{"formula": "uncovered (110) face of molybdenum", "case": "Cl atom (in BCl2; bonded to B, and to 2 Mo of the surface) of the adsorbed product of the step BCl3 → BCl2* + Cl*, coverage 0.89 per nm²", "xc": "r²SCAN on r²SCAN+rVV10 geometries", "remark": "the product may have lower forms", "initial-state Bader charge of Cl (no core hole) [e]": -0.69, "Bader charge on core-ionised Cl, counting the hole's positive charge [e]": -0.14, "ΔN_Bader of the adsorbate (core-hole state minus ground state, overestimates charge transfer)": 0.67}
{"formula": "a-Al2O3 (7.2 OH/nm²)", "case": "inhibitor layer of chlorotrimethylsilane (bound by SiMe3Cl + H* → SiC3H9* + HCl), 1.11 nm² cell", "xc": "rev-vdW-DF2//r²SCAN+rVV10", "remark": "r2SCAN+rVV10 missed its lab check on layers' densities and losses; one patch of a glass that a learned potential made; the slab has a lower form", "differential reaction energy per molecule between coverages of 0 and 0.9 nm⁻² [eV]": -0.33, "differential reaction energy per molecule between coverages of 0.9 and 1.8 nm⁻² [eV]": -0.34, "differential reaction energy per molecule between coverages of 1.8 and 2.7 nm⁻² [eV]": -0.21, "differential reaction energy per molecule between coverages of 2.7 and 3.6 nm⁻² [eV]": 0.53}
{"formula": "process TaHF2(g) + e⁻ → TaF2(g) + H⁺(g) + 2e⁻", "xc": "ωB97M-V//ωB97X-D3(BJ)", "remark": "not checked against measurements; a ground state's spin is unsure", "reaction threshold energy from thermochemistry at 0 K [eV]": 16.69}
{"formula": "Y-substituted polar orthorhombic Hf0.5Zr0.5O2 with Y on 18.8% of cation sites and 4.69% of the O sites vacant to compensate it", "case": "stress-free, one quasi-random Hf13Zr13Y6O61 cell", "xc": "r²SCAN+rVV10", "remark": "the polar phase is strongly distorted; a more distorted form of the stress-free polar phase is lower", "a lattice parameter [angstrom]": 5.241, "b [angstrom]": 5.123, "c-axis length [angstrom]": 5.127}
{"formula": "gas-phase reaction Ba(dmap)2 → Ba(dmap) + dmap", "case": "dmap: 1-dimethylamino-2-propoxo", "xc": "a collision-limit estimate on r²SCAN-D4//PBE0-D3(BJ)", "remark": "not checked against measurements", "log10 of an upper bound on the high-pressure rate constant in s⁻¹ at 200 °C": -22.2, "log10 of an upper bound on the high-pressure rate constant in s⁻¹ at 300 °C": -14.5, "log10 of an upper bound on the high-pressure rate constant in s⁻¹ at 400 °C": -9.2}
{"formula": "free pair of neutral yttrium and antimony atoms", "case": "lowest electronic state found, spin-unrestricted", "xc": "scalar-relativistic r²SCAN", "Nα − Nβ at R = 1.4 Å": 2, "Nα − Nβ at R = 1.5 Å": 2, "Nα − Nβ at R = 1.6 Å": 2, "Nα − Nβ at R = 2.2 Å": 0.00, "Nα − Nβ at R = 2.4 Å": 0.00}
{"formula": "polar orthorhombic (Pca21) ZrO2 with Sr on 3.12% of the cation sites and Ta on 6.25% of the cation sites", "case": "stress-free, one quasi-random Zr29Ta2SrO64 cell", "xc": "r²SCAN+rVV10", "remark": "not checked against measurements", "average ion-clamped dielectric constant ε∞": 5.07}
{"formula": "RuAl", "sg": "Pm-3m", "case": "free-standing 0.58 nm diameter [100] nanowire, 6 atoms per repeat, as Al3Ru3", "xc": "RPBE on rescaled r²SCAN geometries", "highest atom-resolved magnetic moment [μB]": 0.44, "minimum local magnetic moment (negative if antiparallel to the largest) [μB]": -0.01, "summed site magnetic moments Σm_i per 6-atom cell [μB]": 1.24}
{"formula": "GaF3(01-12) (6-fold coordinated site)", "case": "reaction GaCl* + 2 F* → Ga vacancy + GaF2Cl(g) at a top Ga atom (originally bonded to 6 F), 2.01 nm² cell", "xc": "r²SCAN+rVV10", "remark": "not checked against measurements", "energy change on desorption of the etch product [eV]": 4.46}
{"formula": "low-cristobalite SiO2(101) carrying 4.9 surface-bound OCH3 species per nm²", "case": "reaction OMe* + SiMe3(NMe2) → NMe2* + SiMe3(OMe) (SiMe3(NMe2) = (dimethylamino)trimethylsilane), 1.63 nm² cell", "xc": "HSE06-D3(BJ)//r²SCAN+rVV10", "remark": "not checked against measurements", "energy change of reaction from isolated reactants to adsorbed products [eV]": -0.43, "reaction energy between isolated reactants and isolated products [eV]": 0.00, "ΔE_des (gaseous product) [eV]": 0.43}
{"formula": "reaction NiCl* + H* → Ni* + HCl* on Ni(111)", "xc": "harmonic transition-state theory on rev-vdW-DF2", "remark": "this method missed its lab check on barriers; probably too high; only an estimate, as no saddle converged", "log10 of the forward rate constant in site⁻¹ s⁻¹ at 200 °C and unit coverages": -3.3, "log10 of the forward rate constant in site⁻¹ s⁻¹ at 300 °C and unit coverages": 0.1, "log10 of the forward rate constant in site⁻¹ s⁻¹ at 400 °C and unit coverages": 2.4}
{"formula": "clean (110) facet of W", "case": "reaction MoOCl4 → MoOCl3* + Cl* at a full inhibitor layer of trimethoxy(propyl)silane (bound by Si(nPr)(OMe)3 → SiC5H13O2* + CH2O* + ½ H2; 2.0 per nm²), 1.48 nm² cell", "xc": "rev-vdW-DF2//r²SCAN+rVV10", "remark": "not checked against measurements; the adsorbed precursor is ionized, so this holds only at about one per cell; the inhibitors move aside, over an unknown barrier", "energy barrier with respect to the adsorbed state [eV]": 0.50}
{"formula": "free pair of neutral antimony and platinum atoms", "case": "lowest electronic state found, the interaction energy over the bare nuclei's repulsion", "xc": "scalar-relativistic r²SCAN", "remark": "not checked against measurements", "φ(r = 0.9 Å)": 0.00794, "φ(r = 1 Å)": 0.00559, "φ(r = 1.1 Å)": 0.00395}
{"formula": "gas-phase dissociative electron attachment e⁻ + GaMe(OEt) → GaMe + OEt⁻", "xc": "PBE0-D3(BJ)//ωB97X-D3(BJ)", "remark": "not checked against measurements", "reaction threshold energy from thermochemistry at 0 K [eV]": 0.75}
{"formula": "adsorbed SiCl2F2 on Si-terminated Mo5Si3(110)", "xc": "detailed balance with unit sticking on r²SCAN+rVV10//rev-vdW-DF2", "remark": "the same calculation in rev-vdW-DF2 missed its lab check on binding energies", "base-10 logarithm of the desorption rate constant in s⁻¹ at 200 °C": 12.7, "base-10 logarithm of the desorption rate constant in s⁻¹ at 300 °C": 13.2, "base-10 logarithm of the desorption rate constant in s⁻¹ at 400 °C": 13.5}
{"formula": "LiAl", "sg": "Fd-3m", "case": "Al interstitial (Al_i), Al-Li dumbbell on Li's site, oriented about ⟨10-1⟩", "xc": "r2SCAN", "relaxation volume in a 108-site supercell [Å^3]": 29.7}